Calculations on CsTlSr$_2$TiNb$_2$O$_{10}$ (space group Cc, No. 9) with r2SCAN yield an average volume per atom of 15.0 Å^3/atom.
With r2SCAN, we obtain for the (10$\bar{1}$1) facet of Ag$_3$CdAl$_2$ (space group P$\bar{6}$m2, No. 187) a surface energy of 0.86 J m-2.